Calculated properties

We ran PBEsol+DMFT on CoFe (Pnma) and found that its largest screened d-shell local moment in the paramagnetic phase is 2.042 μ_B and its largest instantaneous d-shell moment m$_{inst}$ is 2.499 μ_B.
When SnSi$_{7}$C$_{3}$Ge$_{5}$ (R3m) is calculated with HISS, the computed band gap E$_{g}$ is 0.00 eV.
When Li3AuS2 (R32) is calculated with r²SCAN (remark: doubtful), the direction-averaged hole mass m$_{h}$ (harmonic mean) is 3.029 mₑ.
When cinnabar-type HgSe (cell parameters taken from HgS) is calculated with GW (G0W0 from PBE), the computed band gap E$_{g}$ is 1.06 eV. As measured, unstrained HgSe (F-43m) has a band gap of 0.0 eV (zero-gap material).
We ran SCAN on HfNbS2Te2 (P3m1) and found that its DOS near E$_{F}$ (about ±0.2 eV) is 0.584 states/eV per atom.
We ran BLYP on PdAuIn$_{3}$ (P2/m) and found that its DOS near E$_{F}$ (about ±0.2 eV) is 0.302 states/eV per atom.
When CdSnO$_{2}$ (Pmm2) (at a pressure of 8 GPa) is calculated with rVV10, the computed direct band gap is 0.621 eV.
We ran PBEsol+DMFT on NiPt$_{3}$Se$_{4}$ (Fmmm) (cell parameters taken from NiPt$_{3}$S$_{4}$) and found that its largest screened d-shell local moment in the paramagnetic phase is 0.024 μ_B, its largest instantaneous d-shell moment m$_{inst}$ is 0.929 μ_B and its QP mass enhancement is 1.074.
When InBi (P-6m2) (-1% [0001] uniaxial strain) is calculated with LDA (remark: doubtful: the k-mesh, or the interpolation on it, may be too coarse), the DOS near E$_{F}$ (about ±0.2 eV) is 0.555 states/eV per atom.
We ran PET-MAD-S 1.6 (machine-learned potential) on In$_{2}$AlS$_{4}$ (I-4) and found that its volume per atom is 25.6 Å3/atom.
When K3NaNb4O12 (Im-3m) is calculated with M11, the computed direct band gap is 8.313 eV.
When UCd (P4/mmm) is calculated with PET-OMat-S (machine-learned potential), the volume per atom is 22.1 Å3/atom.
When TiAgCuAl (F-43m) is calculated with PBEsol, the DOS near E$_{F}$ (about ±0.2 eV) is 0.489 states/eV per atom, the mean Fermi velocity ⟨v$_{F}$⟩ is 4.395 10⁵ m/s, the arithmetic mean of the Voigt and Reuss shear moduli is 40.45 GPa, the VRH Young's modulus is 110.5 GPa, the second-order elastic constant C$_{11}$ is 153.8 GPa and the second-order elastic constant C$_{12}$ is 129.0 GPa.
When La2O3 (Pnma) (+0.5% biaxial strain in the (100) plane) is calculated with PBEsol, the direction-averaged hole mass m$_{h}$ (harmonic mean) is 2.468 mₑ, the strain-induced change in total energy is 0.342 meV atom⁻¹ and the average of the two in-plane principal stresses (tension taken as positive) is 0.887 GPa.
When In$_{2}$ZrSe$_{3}$ (P2$_{1}$/m) (+2.4% biaxial strain parallel to (010)) is calculated with r2SCAN+rVV10, the lattice parameter a is 8.348 angstrom, the cell parameter along the b axis is 3.840 angstrom, the c is 10.70 angstrom, the calculated density is 5.454 g cm⁻³, the average distance from each atom to its closest neighbor is 2.774 angstrom and the minimum distance from In to its nearest neighbors is 2.951 angstrom.
When Sc2CF2 (R-3m) (+0.75% shear strain between [11-20] and [0001]) is calculated with r2SCAN+D3(BJ), the average distance from each atom to its closest neighbor is 2.210 angstrom, the minimum distance from C to its nearest neighbors is 2.270 angstrom and the maximum distance from C to its first-shell neighbors is 2.271 angstrom.
When InBiSe2 (Cm) is calculated with r²SCAN, the E$_{f}$ is -0.41 eV atom⁻¹.
When MgCdZn4O6 (Cm) is calculated with MACE-MPA-0 (machine-learned potential), the bulk modulus B$_{0}$ is 116 GPa.
We ran r²SCAN on Sr$_{4}$Bi$_{3}$SbO$_{14}$ (C2/m) (remark: doubtful) and found that its direction-averaged hole mass m$_{h}$ (harmonic mean) is 2.102 mₑ.
When Cu$_{3}$SbTe$_{4}$ (I-42m) (+1% biaxial strain parallel to (001)) is calculated with PET-OMat-S (machine-learned potential), the volume per atom is 28.7 Å3/atom.
When Hf$_{3}$Pt$_{5}$ (Pbam) is calculated with HSE06, the E$_{f}$ is -1.19 eV atom⁻¹.
We ran PET-OMat-S (machine-learned potential) on USi2 (P6/mmm) (remark: doubtful: it relaxed to a cell whose proportions differ from the given one's by over 8%; without LO-TO splitting) and found that its highest optical phonon frequency at Γ is 307 cm-1.
We ran EV93 on GeAt$_{2}$ (P6$_{3}$mc) and found that its direction-averaged hole mass m$_{h}$ (harmonic mean) is 1.156 mₑ.
When FeCo2B4 (Immm) is calculated with PBEsol, the longitudinal sound velocity v$_{l}$ (polycrystalline) is 8.290 km s⁻¹, the polycrystalline shear wave velocity is 4.366 km s⁻¹ and the elastic-constant Debye temperature T$_{D}$ is 744.6 K.